First-principles data

crystal & space group & case & observed & functional & remark & result \\
\hline
CsMoO3F & P-421m & - & - & r2SCAN+rVV10 & - & volume 16.2 Å³/atom \\
SnTaO4 & C2 & - & - & r2SCAN+rVV10 & - & net magnetic moment 0.00 μB/atom \\
Y$_{2}$SbS$_{3}$ & P$\bar{3}$m1, No. 164 & - & - & r2SCAN+rVV10 & - & net magnetic moment 0.00 μB/atom \\
Bi$_{2}$Sb$_{2}$TeSe$_{5}$ & P$\bar{1}$, No. 2 & - & - & DFT-HSE06 & - & computed least direct gap 0.69 eV \\
tantalum telluride TaTe$_{2}$ & C2/m, No. 12 & spin polarisation off & TaTe2 (monoclinic, C2/m): density 9.16 g/cm³ & r2SCAN+rVV10 & - & density 9.08 g/cm³; cohesive energy 4.86 eV/atom; states at Fermi level 0.45 per eV per atom \\
Li$_{4}$Mn$_{8}$Fe$_{3}$GaO$_{16}$ & P$\bar{4}$m2, No. 115 & - & - & r2SCAN+U & - & largest atomic moment 3.98 μB; magnetisation 0.75 T; lead of parallel spins over the best other order -197 meV per magnetic atom \\
manganese iridium boride MnIrB & Amm2, No. 38 & - & - & a learned potential, on a structure that the potential relaxed and DFT didn't & - & volume by a learned potential, on a structure that it relaxed and DFT didn't 11.67 Å³ per atom; formation energy by a learned potential, on a structure that it relaxed and DFT didn't -0.182 eV per atom; energy above rivals by a learned potential, on a structure that it relaxed and DFT didn't 168 meV per atom \\
titanium tungsten oxide TiWO$_{5}$ & P$\bar{1}$, No. 2 & - & - & r2SCAN+rVV10 & - & density 5.74 g/cm³; energy above competing phases 51 meV/atom; cohesive energy 6.67 eV/atom \\
scandium iron phosphide ScFe$_{2}$P & Fm$\bar{3}$m, No. 225 & - & - & DFT-HSE06 & - & computed band gap 1.32 eV \\
FrDy2AlO5 & R32 & - & - & DFT-r2SCAN & 4f moments left out & net magnetic moment 0.00 μB/atom \\
scandium niobium oxide Sc$_{2}$NbO$_{5}$ & C2/m, No. 12 & - & - & DFT-r2SCAN & - & net magnetic moment 0.12 μB/atom \\
intermetallic ThFe$_{4}$Ni$_{8}$ & I4/mmm, No. 139 & double counting: fixed, kelvin: 600 & - & r2SCAN+DMFT at 600 K with a fixed double counting, paramagnetic & - & paramagnet's gap by DMFT 0.0 eV; paramagnet's largest lasting local moment along one axis by DMFT 2.18 μB; largest instantaneous local moment along one axis by DMFT 2.55 μB \\
B2 RuGa & Pm$\bar{3}$m, No. 221 & - & - & DFT-r2SCAN & - & net magnetic moment 0.00 μB/atom \\
defect chalcopyrite CdGa$_{2}$Se$_{4}$ & - & - & smallest direct gap 2.32 eV (thiogallate, 300 K, allowed transition, optical), band gap 2.43 eV (single crystal, photoelectric measurements) & DFT-HSE06 & - & computed least direct gap 2.44 eV; computed band gap with spin-orbit coupling 2.29 eV \\
MgGa2GeO6 & P21/c & - & - & DFT-r2SCAN & - & volume 11.1 Å³/atom \\
calcium manganese hafnium selenide CaMnHf$_{2}$Se$_{6}$ & C2/m, No. 12 & - & - & r2SCAN+rVV10 & - & volume 25.7 Å³/atom \\
Zn$_{3}$Sb$_{2}$As$_{4}$ & P2$_{1}$/c, No. 14 & - & - & r2SCAN+rVV10 & - & formation energy -0.15 eV/atom \\
strontium yttrium nickel oxide SrY$_{2}$NiO$_{5}$ & Pnma, No. 62 & - & - & r2SCAN+U & - & volume 13.5 Å³/atom \\
calcium zirconium sulfide Ca$_{2}$ZrS$_{4}$ & Pnma, No. 62 & (101)-oriented surface & - & r2SCAN+rVV10 & - & ionization energy 5.28 eV \\
(AsF3)(BF3) & P21/c & - & - & r2SCAN+rVV10 & - & net magnetic moment 0.00 μB/atom \\
SiTeSe & P2$_{1}$/c, No. 14 & - & - & r2SCAN+rVV10 & - & volume 30.1 Å³/atom \\
Au$_{2}$NbSbO$_{6}$ & C2/m, No. 12 & - & - & r2SCANh & - & net magnetic moment 0.00 μB/atom \\
YMg$_{3}$AsP$_{2}$ & R3m, No. 160 & - & - & r2SCAN+rVV10 & - & net magnetic moment 0.00 μB/atom \\
ScTaO3S & P-1 & - & - & r2SCAN+rVV10 & - & density 6.27 g/cm³; energy above competing phases 87 meV/atom; cohesive energy 6.98 eV/atom \\
strontium zinc titanium nitride Sr$_{2}$Zn$_{2}$TiN$_{4}$ & P2$_{1}$/c, No. 14 & - & - & DFT-r2SCAN & - & volume 14.8 Å³/atom \\
MoSi3 & P42/mnm & - & - & DFT-r2SCAN & - & volume 17.2 Å³/atom \\
magnesium titanium oxide MgTi$_{14}$O$_{25}$ & P1, No. 1 & - & - & r2SCAN+U & not an altermagnet, but too close in energy to one to be ranked & spin polarisation of a current along its best direction 0.00 %; largest altermagnetic splitting 0.00 eV; mean altermagnetic splitting 0.000 eV \\
intermetallic V$_{4}$InSn$_{7}$ & Amm2, No. 38 & - & - & DFT-r2SCAN & - & volume 21.6 Å³/atom \\
iron aluminum sulfide Fe$_{2}$AlS$_{4}$ & Fd$\bar{3}$m, No. 227 & - & - & DFT-r2SCAN & - & density 3.49 g/cm³; energy above competing phases 74 meV/atom; cohesive energy 4.26 eV/atom; states at Fermi level 0.65 per eV per atom \\
NaFeCuAsTe & P3m1, No. 156 & - & - & DFT-r2SCAN & - & shear modulus 21 GPa; Young's modulus 53 GPa \\
manganese platinum hydride Mn$_{3}$PtH & P$\bar{4}$m2, No. 115 & - & - & DFT-r2SCAN & - & density 10.01 g/cm³; energy above competing phases 14 meV/atom; cohesive energy 3.91 eV/atom; states at Fermi level 0.48 per eV per atom \\
zirconium nitride Zr$_{6}$N$_{7}$ & Cmcm, No. 63 & - & - & DFT-r2SCAN & - & computed band gap 0.00 eV \\